Crystal  System  Theory  Remark  Result
gaseous NbOBr  name: bromooxoniobium  ωB97M-V//ωB97X-D3(BJ)  -  Nb 5s weight in the excess-electron MO of the relaxed anion 50 %; Nb 4d weight in the excess-electron MO of the relaxed anion 28 %; O 2p weight in the excess-electron MO of the relaxed anion 6 %; weight of the relaxed anion's excess-electron orbital outside the span of the occupied free-atom shells 14 %; RMS radius of the excess-electron orbital in the relaxed anion 2.0 Å
gaseous Nb(OH)2  name: dihydroxoniobium  ωB97M-V//ωB97X-D3(BJ)  -  Nb 5s weight in the excess-electron MO of the relaxed anion 75 %; Nb 4d weight in the excess-electron MO of the relaxed anion 21 %; weight of the relaxed anion's excess-electron orbital outside the span of the occupied free-atom shells 5 %; RMS radius of the excess-electron orbital in the relaxed anion 2.8 Å
gaseous NbOF  name: fluorooxoniobium  ωB97M-V//ωB97X-D3(BJ)  a ground state's spin is unsure  Nb 5s weight in the excess-electron MO of the relaxed anion 42 %; Nb 4d weight in the excess-electron MO of the relaxed anion 36 %; O 2p weight in the excess-electron MO of the relaxed anion 4 %; weight of the relaxed anion's excess-electron orbital outside the span of the occupied free-atom shells 16 %; RMS radius of the excess-electron orbital in the relaxed anion 1.9 Å
gaseous Nb(OH)3  name: trihydroxoniobium  ωB97M-V//ωB97X-D3(BJ)  -  Nb 5s weight in the excess-electron MO of the relaxed anion 49 %; Nb 4d weight in the excess-electron MO of the relaxed anion 42 %; weight of the relaxed anion's excess-electron orbital outside the span of the occupied free-atom shells 5 %; RMS radius of the excess-electron orbital in the relaxed anion 2.4 Å
gaseous Nb(NEt2)2  name: bis(diethylamido)niobium  ωB97M-V//ωB97X-D3(BJ)  -  Nb 5s weight in the excess-electron MO of the relaxed anion 57 %; Nb 4d weight in the excess-electron MO of the relaxed anion 30 %; weight of the relaxed anion's excess-electron orbital outside the span of the occupied free-atom shells 7 %; RMS radius of the excess-electron orbital in the relaxed anion 2.8 Å
gaseous Nb(NH2)2  name: diamidoniobium  ωB97M-V//ωB97X-D3(BJ)  -  Nb 5s weight in the excess-electron MO of the relaxed anion 69 %; Nb 4d weight in the excess-electron MO of the relaxed anion 20 %; weight of the relaxed anion's excess-electron orbital outside the span of the occupied free-atom shells 8 %; RMS radius of the excess-electron orbital in the relaxed anion 2.8 Å